Calculated properties

[r2SCAN] SnGeBi₄Se₈, atomically thin sheet: cell length a = 4.105 Å, cell length b = 7.111 Å, mean NN distance = 2.826 Å, out-of-plane distance between the outermost atoms = 10.96 Å, smallest first-neighbour distance of tin = 2.781 Å, distance from tin to the furthest atom in its first coordination sphere = 2.814 Å
[PBEsol] Al2NP in R3m: cell volume per atom = 14.9 Å3/atom
[HSE06@PBE] MgSnSi₂O₇ in C2, #5, +2.25% shear strain between [001] and [010]: calculated band gap = 5.09 eV
[PBE] ZnSiN2 in P3m1: effective mass of electrons = 0.21 m_e
[PBE+D3(BJ)] BiSbTe₃ in R3̄m, #166: cell volume per atom = 32.5 Å3/atom
[vdW-DF-C09] cubic Ag₂O in Pn3̄m, #224: calculated band gap = 0.00 eV; vs measured: band gap 1.2 eV (approximate value)
[SevenNet-0 (machine-learned potential)] MgMoO₄ in Cmcm, #63: Hill-averaged shear modulus GH = 33.06 GPa, Young's modulus (Voigt–Reuss–Hill average) = 81.76 GPa, VRH Poisson's ratio = 0.236, polycrystalline longitudinal elastic wave velocity vl = 5.103 km/s, polycrystalline shear wave velocity = 2.998 km/s, Debye characteristic temperature from elastic data = 411.8 K
[PBEsol] ordered W₀.₅Mo₀.₅N in P6₃/mmc, #194, +0.8% biaxial strain in the (0001) plane: mean density of states in a window of roughly ±0.2 eV centred on EF = 0.352 states/eV per atom, E_strained − E_unstrained = 3.012 meV per atom, average in-plane stress (tensile positive) = 5.935 GPa
[PBE] Ba₂HfNbO₆ in P4/mmm, #123: E_f = -3.11 eV per atom
[PBEsol] rhombohedral BiFeO₃, +2.4% biaxial strain in the (0001) plane: cell length a = 5.677 Å, unit cell dimension c = 13.40 Å, calculated density = 8.335 g/cm3, mean NN distance = 2.025 Å, smallest first-neighbour distance of iron = 1.954 Å, distance from iron to the furthest atom in its first coordination sphere = 2.140 Å; vs measured: unstrained BiFeO3 (R3c): density 8.31 g/cm³ (polycrystal, pycnometer); unstrained BiFeO3 (rhombohedrally distorted perovskite R3c): a = 5.58, c = 13.9 Å
[SevenNet-l3i5 (machine-learned potential)] W4TaN5 in I4/m, at 3 GPa: cell volume per atom = 10.5 Å3/atom
[PBEsol] perovskite KMgF₃: VRH Poisson's ratio = 0.235, polycrystalline longitudinal elastic wave velocity vl = 6.574 km/s, polycrystalline shear wave velocity = 3.867 km/s, Debye characteristic temperature from elastic data = 546.6 K; vs measured: Poisson's ratio 0.234 (cubic perovskite, 298 K, Hill average of single-crystal elastic constants, ultrasonic pulse), longitudinal speed of sound 6.669 km/s (cubic perovskite, 293 K, Hill average of single-crystal elastic constants, ultrasonic pulse), transverse speed of sound 3.938 km/s (cubic perovskite, 298 K, Hill average of single-crystal elastic constants, ultrasonic pulse), Debye temperature 556.5 K (cubic perovskite, 293 K, from elastic constants, from room-temperature elastic constants, Hill average, ultrasonic pulse)
[HSE06@PBE] B2Te5 in I4/m: calculated Eg^dir = 1.593 eV
[PET-MAD-S 1.6 (machine-learned potential)] Ag₃Cu₃Sn₂ in Pmm2, #25, -1.5% biaxial strain in the (100) plane: cell volume per atom = 16.3 Å3/atom
[HSE06@PBE] KTlTeCl₆ in P4₂/mmc, #131, at 3 GPa: calculated Eg^dir = 3.099 eV
[PBE] NaInSi2O6 in C2/c: E_f = -2.32 eV per atom